Crystal & Space group & Case & Method & Electron work function [eV] \\
\hline
CoAl2TeO8 & Cmmm & (010) surface, 9.5 Å film & DFT-PBEsol & 6.99 \\